cubic FeCo (110)/tetragonal Ba2CaWO6 (112) by r²SCAN+rVV10 (remark: this method failed a lab check: work of separation) => work of separation 1.63 J/m²